[r2SCAN+D3(BJ)-ATM] C4H6Cl10Ge4 (space group P-1, #2), uniaxial strain ε = +0.5% along [010]: energy relative to the unstrained structure = 0.007 meV/atom, uniaxial stress (tension positive) = 0.015 GPa
[DFT-r2SCAN] BiIn2NiPd (space group P3m1, #156), +1.5% biaxial strain parallel to (10-10) (remark: doubtful): energy relative to the unstrained structure = 1.907 meV/atom
[PET-OMat-S (machine-learned potential)] Co5Ta3 (space group Cmmm, #65), under uniaxial strain of -3.6% in the [010] direction, other dimensions fixed: energy relative to the unstrained structure = 18.11 meV/atom, uniaxial stress (tension positive) = -12.63 GPa
[mBEEF] TiV2Si2C5 (space group P3m1, #156), +0.5% biaxial strain parallel to (0001): energy relative to the unstrained structure = 0.640 meV/atom, average in-plane stress (tensile positive) = 2.056 GPa
[DFT-r2SCAN] K2CuAuCl6 (space group I4/mmm), +1.5% biaxial strain in the (001) plane, other dimensions held: energy relative to the unstrained structure = 1.473 meV/atom, average in-plane stress (tensile positive) = 0.769 GPa
[PET-OMat-S (machine-learned potential)] Na2CO3 (space group P63/mmc), -1.5% biaxial strain in the (0001) plane: energy relative to the unstrained structure = 2.294 meV/atom, average in-plane stress (tensile positive) = -1.960 GPa
[DFT-r2SCAN] Zn2Ge2PAs3 (space group P1, #1), under uniaxial strain of +2% in the [100] direction, other dimensions fixed: energy relative to the unstrained structure = 3.557 meV/atom, uniaxial stress (tension positive) = 2.601 GPa
[SevenNet-l3i5 (machine-learned potential)] Ge10Sn3SiC2 (space group Cm), +3.6% uniaxial strain along [010]: energy relative to the unstrained structure = 4.281 meV/atom, uniaxial stress (tension positive) = 1.709 GPa
[PET-OMat-S (machine-learned potential)] Ti2Ca2As2OCl2 (space group I4/mmm, #139), -1.5% biaxial strain parallel to (001): energy relative to the unstrained structure = 5.417 meV/atom, average in-plane stress (tensile positive) = -3.028 GPa
[EAM (force field)] Ti4Al3 (space group P6/mmm), +2% uniaxial strain along [11-20] (remark: doubtful: it relaxed to a cell whose proportions differ from the given one's by over 8%): energy relative to the unstrained structure = 2.866 meV/atom, uniaxial stress (tension positive) = 2.735 GPa
[MACE-MPA-0 (machine-learned potential)] Au2KP (space group I-42d, #122), -1.5% biaxial strain parallel to (001) (remark: doubtful): energy relative to the unstrained structure = 0.608 meV/atom, average in-plane stress (tensile positive) = -0.211 GPa
[CHGNet 0.3.0 (machine-learned potential)] Bi4Rh3CoP4 (space group P1, #1), -1% biaxial strain parallel to (100): energy relative to the unstrained structure = 0.870 meV/atom, average in-plane stress (tensile positive) = -0.695 GPa